Calculated properties

When SrMn2O3 [P-3m1] is calculated with r2SCAN+U, Reuss's bound at 300 K, the bulk modulus at room temperature (Reuss average, r2SCAN+U) is 123.5 GPa. We ran r2SCAN+U, Reuss's bound at 300 K on BaMoO3 [P4/mmm] and found that its bulk modulus at room temperature (Reuss average, r2SCAN+U) is 165.7 GPa.